Calculated properties

At the MACE-MPA-0 (machine-learned potential) level, CdAg2SiTe4 [I-42m, #121] shows an arithmetic mean of the Voigt and Reuss shear moduli of 12.28 GPa, a VRH Young's modulus of 33.20 GPa, an elastic tensor component C11 of 48.77 GPa, an elastic tensor component C12 of 32.82 GPa, an elastic tensor component C13 of 31.60 GPa and an elastic tensor component C33 of 46.18 GPa.
At the SG4 level, ZnPt6Mg [Fm-3m, #225] shows an arithmetic mean of the Voigt and Reuss shear moduli of 93.90 GPa, a VRH Young's modulus of 248.5 GPa, an elastic tensor component C11 of 314.6 GPa, an elastic tensor component C12 of 194.0 GPa, an elastic tensor component C44 of 126.4 GPa and a Hill-averaged Poisson ratio of 0.323.
At the PET-OMat-S (machine-learned potential) level, Zr4Ti [I4/m, #87] shows an arithmetic mean of the Voigt and Reuss shear moduli of 25.13 GPa, a VRH Young's modulus of 68.60 GPa, an elastic tensor component C11 of 112.5 GPa, an elastic tensor component C12 of 68.18 GPa, an elastic tensor component C13 of 73.70 GPa and an elastic tensor component C33 of 106.8 GPa.
At the MACE-MPA-0 (machine-learned potential) level, Al3CuLa2 [P3m1, #156] shows an arithmetic mean of the Voigt and Reuss shear moduli of 35.54 GPa, a VRH Young's modulus of 86.86 GPa, an elastic tensor component C11 of 136.7 GPa, an elastic tensor component C12 of 39.67 GPa, an elastic tensor component C13 of 36.75 GPa and an elastic tensor component C33 of 44.77 GPa.
At the PET-OMat-S (machine-learned potential) level, PbCd3Zn2Se6 [Cm] shows an arithmetic mean of the Voigt and Reuss shear moduli of 14.20 GPa, a VRH Young's modulus of 37.62 GPa, a Hill-averaged Poisson ratio of 0.325, a longitudinal acoustic velocity (polycrystalline average) of 3.117 km s⁻¹, a polycrystalline transverse sound velocity of 1.587 km s⁻¹ and a θD from elastic constants of 173.9 K.
According to PBEsol, Ca2K2SbAs [P4mm, #99] has an arithmetic mean of the Voigt and Reuss shear moduli of 10.44 GPa, a VRH Young's modulus of 26.91 GPa, an elastic tensor component C11 of 43.35 GPa, an elastic tensor component C12 of 3.75 GPa and an elastic tensor component C13 of 15.54 GPa.
According to PET-OMat-S (machine-learned potential), Ga2PtNi3Ca4 [Cm, #8] has an arithmetic mean of the Voigt and Reuss shear moduli of 31.10 GPa, a VRH Young's modulus of 80.04 GPa, a highest phonon frequency at q = 0 for the cell used in the calculation of 230.3 cm^-1, a Ca2Ni2Ga–Ca2Pt2Ga mixing energy (Immm endmembers as reference) of -7.943 meV/atom, a Hill-averaged Poisson ratio of 0.287 and a longitudinal acoustic velocity (polycrystalline average) of 4.330 km s⁻¹.
At the MACE-MPA-0 (machine-learned potential) level, Ge6SiO8 [F-43m, #216] shows an arithmetic mean of the Voigt and Reuss shear moduli of 21.54 GPa, a VRH Young's modulus of 56.42 GPa, an elastic tensor component C11 of 66.62 GPa, an elastic tensor component C12 of 40.81 GPa, an elastic tensor component C44 of 30.36 GPa and a Hill-averaged Poisson ratio of 0.310.
According to PET-OMat-S (machine-learned potential), CdPb4S5 [I4/m, #87] has an arithmetic mean of the Voigt and Reuss shear moduli of 23.20 GPa, a VRH Young's modulus of 60.82 GPa, an elastic tensor component C11 of 96.53 GPa, an elastic tensor component C12 of 45.12 GPa, an elastic tensor component C13 of 20.47 GPa and an elastic tensor component C33 of 117.1 GPa.
According to PET-OMat-S (machine-learned potential), CdCu2GeSe2S2 [P1, #1] has an arithmetic mean of the Voigt and Reuss shear moduli of 24.30 GPa, a VRH Young's modulus of 64.29 GPa, a highest phonon frequency at q = 0 for the cell used in the calculation of 315.9 cm^-1, a Cu2CdGeSe4–Cu2CdGeS4 mixing energy (I-4 endmembers as reference) of 3.283 meV/atom, a Hill-averaged Poisson ratio of 0.323 and a longitudinal acoustic velocity (polycrystalline average) of 4.300 km s⁻¹.
At the PET-OMat-S (machine-learned potential) level, GaPt2Mg [P4/mmm, #123] shows an arithmetic mean of the Voigt and Reuss shear moduli of 58.92 GPa, a VRH Young's modulus of 156.0 GPa, an elastic tensor component C11 of 212.2 GPa, an elastic tensor component C12 of 118.4 GPa, an elastic tensor component C13 of 115.2 GPa and an elastic tensor component C33 of 206.2 GPa.
At the PET-OMAD-S (machine-learned potential) level, Ir2Ti3Si3 [P-62m, #189] shows an arithmetic mean of the Voigt and Reuss shear moduli of 99.52 GPa, a VRH Young's modulus of 249.2 GPa, an elastic tensor component C11 of 300.2 GPa, an elastic tensor component C12 of 120.0 GPa, an elastic tensor component C13 of 87.27 GPa and an elastic tensor component C33 of 316.8 GPa.
According to PBEsol, Au2CaSe2 [P-3m1, #164] has an arithmetic mean of the Voigt and Reuss shear moduli of 8.16 GPa, a VRH Young's modulus of 23.23 GPa, an elastic tensor component C11 of 127.5 GPa, an elastic tensor component C12 of 91.34 GPa, an elastic tensor component C13 of 25.40 GPa and an elastic tensor component C33 of 38.77 GPa.
At the PBEsol level, BiAuCaSr [F-43m, #216] shows an arithmetic mean of the Voigt and Reuss shear moduli of 21.79 GPa, a VRH Young's modulus of 56.13 GPa, an elastic tensor component C11 of 87.44 GPa, an elastic tensor component C12 of 22.45 GPa and an elastic tensor component C44 of 16.59 GPa.
According to MACE-MPA-0 (machine-learned potential), SnB2TiO6 [R-3, #148] has an arithmetic mean of the Voigt and Reuss shear moduli of 44.40 GPa, a VRH Young's modulus of 117.8 GPa, an elastic tensor component C11 of 254.1 GPa, an elastic tensor component C12 of 90.72 GPa, an elastic tensor component C13 of 78.00 GPa and an elastic tensor component C33 of 112.8 GPa.
At the SevenNet-l3i5 (machine-learned potential) level, ZrZn2O4 [Pbam, #55] shows an arithmetic mean of the Voigt and Reuss shear moduli of 54.73 GPa, a VRH Young's modulus of 146.3 GPa, a Hill-averaged Poisson ratio of 0.336, a longitudinal acoustic velocity (polycrystalline average) of 6.359 km s⁻¹, a polycrystalline transverse sound velocity of 3.157 km s⁻¹ and a θD from elastic constants of 456.3 K.
According to MACE-MPA-0+D3(BJ) (machine-learned potential), In2IClBr4 [P1] has an arithmetic mean of the Voigt and Reuss shear moduli of 6.33 GPa, a VRH Young's modulus of 15.77 GPa, a highest phonon frequency at q = 0 for the cell used in the calculation of 238.4 cm^-1, an InClBr2–InIBr2 mixing energy (Cm endmembers as reference) of 1.413 meV/atom and a Hill-averaged Poisson ratio of 0.246.
At the rVV10 level, W4TeSe7 [Cm] shows an arithmetic mean of the Voigt and Reuss shear moduli of 32.79 GPa, a VRH Young's modulus of 80.51 GPa, a highest phonon frequency at q = 0 for the cell used in the calculation of 286.0 cm^-1, a WSe2–WTe2 mixing energy (P63/mmc endmembers as reference) of 9.185 meV/atom, a Hill-averaged Poisson ratio of 0.228 and a harmonic mean of the directional hole effective masses of 0.961 mₑ.
At the EAM (force field) level, MoNi [P21/m] shows an arithmetic mean of the Voigt and Reuss shear moduli of 63.26 GPa, a VRH Young's modulus of 163.6 GPa, a Hill-averaged Poisson ratio of 0.293, a longitudinal acoustic velocity (polycrystalline average) of 4.841 km s⁻¹, a polycrystalline transverse sound velocity of 2.619 km s⁻¹ and a θD from elastic constants of 361.7 K.
At the PBEsol level, Ga6InSb7 [I-4m2, #119] shows an arithmetic mean of the Voigt and Reuss shear moduli of 28.20 GPa, a VRH Young's modulus of 71.12 GPa, an elastic tensor component C11 of 91.44 GPa, an elastic tensor component C12 of 20.82 GPa, an elastic tensor component C13 of 36.50 GPa and an elastic tensor component C33 of 75.68 GPa.
At the PET-OMat-S (machine-learned potential) level, Sc5Co4Fe [P4/mmm] shows an arithmetic mean of the Voigt and Reuss shear moduli of 51.11 GPa, a VRH Young's modulus of 133.4 GPa, an elastic tensor component C11 of 192.5 GPa, an elastic tensor component C12 of 77.45 GPa, an elastic tensor component C13 of 73.27 GPa and an elastic tensor component C33 of 194.6 GPa.
At the PET-OMat-S (machine-learned potential) level, AuRb2Cl [P4/mmm, #123] shows an arithmetic mean of the Voigt and Reuss shear moduli of 7.83 GPa, a VRH Young's modulus of 19.78 GPa, an elastic tensor component C11 of 28.87 GPa, an elastic tensor component C12 of 5.78 GPa, an elastic tensor component C13 of 6.04 GPa and an elastic tensor component C33 of 31.99 GPa.
According to MACE-MPA-0 (machine-learned potential), InAgCu4 [Cmmm, #65] has an arithmetic mean of the Voigt and Reuss shear moduli of 27.32 GPa, a VRH Young's modulus of 75.59 GPa, a Hill-averaged Poisson ratio of 0.384, a longitudinal acoustic velocity (polycrystalline average) of 3.997 km s⁻¹, a polycrystalline transverse sound velocity of 1.737 km s⁻¹ and a θD from elastic constants of 239.1 K.
According to PBEsol, Cs5F4Br [C2/m, #12] has an arithmetic mean of the Voigt and Reuss shear moduli of 7.15 GPa, a VRH Young's modulus of 18.13 GPa, a Hill-averaged Poisson ratio of 0.268, a longitudinal acoustic velocity (polycrystalline average) of 2.269 km s⁻¹ and a polycrystalline transverse sound velocity of 1.277 km s⁻¹.
At the rev-vdW-DF2 level, GaYSe3 [R3m, #160] shows an arithmetic mean of the Voigt and Reuss shear moduli of 21.85 GPa, a VRH Young's modulus of 54.39 GPa, an elastic tensor component C11 of 84.05 GPa, an elastic tensor component C12 of 25.13 GPa and an elastic tensor component C13 of 15.93 GPa.
According to SevenNet-l3i5 (machine-learned potential), SrYGa4 [F-43m] has an arithmetic mean of the Voigt and Reuss shear moduli of 16.22 GPa, a VRH Young's modulus of 44.51 GPa, an elastic tensor component C11 of 79.21 GPa, an elastic tensor component C12 of 47.52 GPa, an elastic tensor component C44 of 16.47 GPa and a highest phonon frequency at q = 0 for the cell used in the calculation of 190.6 cm^-1.
At the PET-MAD-S 1.6 (machine-learned potential) level, Ru2WSi [P4/mmm, #123] shows an arithmetic mean of the Voigt and Reuss shear moduli of 120.4 GPa, a VRH Young's modulus of 312.1 GPa, an elastic tensor component C11 of 431.7 GPa, an elastic tensor component C12 of 134.9 GPa, an elastic tensor component C13 of 186.4 GPa and an elastic tensor component C33 of 416.5 GPa.
According to r²SCAN, In5As4Sb [I-4m2, #119] has an arithmetic mean of the Voigt and Reuss shear moduli of 26.91 GPa, a VRH Young's modulus of 69.25 GPa, an elastic tensor component C11 of 95.73 GPa, an elastic tensor component C12 of 24.87 GPa, an elastic tensor component C13 of 42.20 GPa and an elastic tensor component C33 of 77.09 GPa.
According to PET-OMat-S (machine-learned potential), Pt3Ru3W2 [P-6m2, #187] has an arithmetic mean of the Voigt and Reuss shear moduli of 137.6 GPa, a VRH Young's modulus of 356.4 GPa, an elastic tensor component C11 of 459.3 GPa, an elastic tensor component C12 of 200.0 GPa, an elastic tensor component C13 of 186.9 GPa and an elastic tensor component C33 of 555.6 GPa.
According to MACE-MPA-0 (machine-learned potential), LiNiYSi2 [I-4m2, #119] has an arithmetic mean of the Voigt and Reuss shear moduli of 65.58 GPa, a VRH Young's modulus of 161.0 GPa, an elastic tensor component C11 of 166.8 GPa, an elastic tensor component C12 of 43.79 GPa, an elastic tensor component C13 of 74.61 GPa and an elastic tensor component C33 of 173.2 GPa.
At the PET-OMat-S (machine-learned potential) level, GaPt3Ba2 [Pmm2, #25] shows an arithmetic mean of the Voigt and Reuss shear moduli of 21.48 GPa, a VRH Young's modulus of 57.49 GPa, a Hill-averaged Poisson ratio of 0.338, a longitudinal acoustic velocity (polycrystalline average) of 3.033 km s⁻¹, a polycrystalline transverse sound velocity of 1.499 km s⁻¹ and a θD from elastic constants of 167.2 K.
At the PET-OMat-S (machine-learned potential) level, MgHfIrAl [F-43m] shows an arithmetic mean of the Voigt and Reuss shear moduli of 62.86 GPa, a VRH Young's modulus of 165.1 GPa, an elastic tensor component C11 of 189.6 GPa, an elastic tensor component C12 of 126.6 GPa, an elastic tensor component C44 of 99.54 GPa and a Hill-averaged Poisson ratio of 0.314.